Formula & Symmetry & System & Method & Remark & Result & observed \\
\hline
intermetallic ZrRhAl5 & P4/mmm, #123 & -2.4% (100) biaxial strain & SCAN & - & DOS near EF (about ±0.2 eV) 0.307 states/eV per atom & - \\
MnAl2TiO6 (manganese aluminum titanium oxide) & R3, #146 & -1% (0001) biaxial strain & r²SCAN & not the ground state & maximum site-projected spin moment 4.193 Bohr magnetons; total energy per atom referenced to zero strain 3.006 meV/atom; direction-averaged in-plane stress σip (positive for tension) -5.136 GPa & - \\
KIrS2 (potassium iridium sulfide) & P-3m1, #164 & - & GAM & - & isotropic shear modulus μ (Hill approximation) 39.70 GPa; VRH-averaged elastic modulus E 99.60 GPa; elastic stiffness constant C11 151.0 GPa; elastic stiffness constant C12 45.33 GPa; elastic stiffness constant C13 30.66 GPa & - \\
BS & Fmm2 & on the lattice of BSe & vdW-DF3-opt1 & - & calculated lowest direct bandgap 2.552 eV & - \\
Na2Sb2SeS3 & R-3m, #166 & - & HSE06 & - & volume 23 Å³ per atom & - \\
intermetallic NiAg8 & I4/mmm, #139 & - & PET-OMat-S (machine-learned potential) & - & E_f 0.1 eV/atom & - \\
intermetallic HfPd2In & P4/mmm, #123 & -0.8% (001) biaxial strain & PBEsol & - & calculated band-gap energy 0.0 eV & unstrained HfPd2In (Heusler, Fm-3m): band gap = 0 eV (a metal, no gap) \\
Au6NiBi & P4/mmm & - & LDA & - & DOS near EF (about ±0.2 eV) 0.395 states/eV per atom & - \\
ordered YTe0.5S0.5 & P63/mmc, #194 & - & HSE03 & - & calculated band-gap energy 0.0 eV & - \\
NiCoGeSi & Pm, #6 & -0.5% (001) biaxial strain & MACE-MPA-0 (machine-learned potential) & - & volume 13 Å³ per atom & - \\
C6H8As2 & P21/c, #14 & at p = 2 GPa & r2SCAN+D3(BJ) & - & volume 9 Å³ per atom & - \\
hcp Ta & - & - & r²SCAN & doubtful & average band velocity magnitude at EF 4.632 10⁵ m/s & - \\
C7H8Te & P21, #4 & in the C7H8Se lattice & r2SCAN+D3(BJ) & doubtful & CBM effective mass 2.28 m0 & - \\
BaPb2Te3 (barium lead telluride) & P-3m1, #164 & +1% (0001) biaxial strain & MACE-MPA-0 (machine-learned potential) & - & volume 39 Å³ per atom & - \\
intermetallic TiNi7 & P-6m2, #187 & - & PBEsol & - & bulk modulus 221 GPa & - \\
β-MoGe2 & I4/mmm & -1.5% uniaxial strain along [100] & vdW-DF-cx & - & DOS near EF (about ±0.2 eV) 0.260 states/eV per atom; average band velocity magnitude at EF 3.963 10⁵ m/s; total energy per atom referenced to zero strain 2.895 meV/atom; uniaxial stress (+ tensile, − compressive) -4.072 GPa & - \\
WS2 (tungsten sulfide) & P-6m2, #187 & at p = 4.5 GPa & LDA & - & calculated lowest direct bandgap 1.996 eV & WS2 (phase not stated) at ambient pressure: smallest direct gap = 1.93 eV (single crystal, 5 K, exciton transition at K point, optical absorption) \\
Ge2Si3C2 & R3m & - & PET-OMat-S (machine-learned potential) & - & elastic stiffness constant C44 58.11 GPa; Voigt-Reuss-Hill Poisson ratio ν_VRH 0.275; empirically predicted hardness HV 8.585 GPa; vL (polycrystal) 6.808 km s⁻¹; isotropic aggregate VS 3.793 km s⁻¹; θD^el 507.4 K & - \\
La4Al2O (lanthanum aluminum oxide) & I4/mmm, #139 & - & MACE-MPA-0 (machine-learned potential) & - & isotropic shear modulus μ (Hill approximation) 23.91 GPa; VRH-averaged elastic modulus E 61.93 GPa; elastic stiffness constant C11 103.1 GPa; elastic stiffness constant C12 37.32 GPa; elastic stiffness constant C13 30.98 GPa; elastic stiffness constant C33 63.48 GPa & - \\
intermetallic Pt12Ag3Sn & P4/mmm, #123 & - & r²SCAN & - & DOS near EF (about ±0.4 eV) 0.775 states/eV per atom & - \\
intermetallic MnFe8Pd2Ni & Pmm2, #25 & ε_[001] = +1.2%, uniaxial & PBEsol & doubtful & a-axis length 3.541 Å; lattice parameter b 3.616 Å; unit-cell parameter c 10.92 Å; D_calc 9.183 g/cm3; mean distance to the closest neighbouring atom 2.487 Å; shortest Pd–X distance (X in the first shell) 2.531 Å & - \\
Mg2SnO4 (magnesium tin oxide) & C2/m, #12 & - & RPA@r2SCAN & - & E_f -2.5 eV/atom & - \\
intermetallic Nb2Pt3 & I4/mmm, #139 & - & SCAN & - & DOS near EF (about ±0.2 eV) 0.483 states/eV per atom & - \\
VMo2NbO8 (vanadium molybdenum niobium oxide) & P2/m, #10 & -0.5% (100) biaxial strain & r²SCAN & - & largest O–ligand distance in the first coordination shell 2.042 Å; lattice strain perpendicular to the (100) planes 0.599 % & - \\